Simulation summary

1. Y2RuO5(O2) in Pmc21: r2SCAN+rVV10 largest atomic magnetic moment 1.18 μB, saturation magnetic polarisation Js 0.17 T, magnitude of the spin polarisation P at the Fermi energy 100 %, ferromagnetic stabilization energy relative to the lowest competing magnetic order 10 meV per magnetic atom
2. Al4 Mo3 Ti9 in #221: r²SCAN largest atomic magnetic moment 1.40 μB, saturation magnetic polarisation Js 0.00 T, magnitude of the spin polarisation P at the Fermi energy 0.00 %, ferromagnetic stabilization energy relative to the lowest competing magnetic order -23 meV per magnetic atom